Computed values

r2SCAN predicts that the P_Ge–As_Ge pair in germanium (Ge) (C3v-symmetric defect of charge 0, computed at the measured unit-cell dimensions) has a mean distance from P to 3 Ge neighbours (for the defect's P, 64-site cell, one k-point) of 2.330 Å and a net spin moment of 0 μB.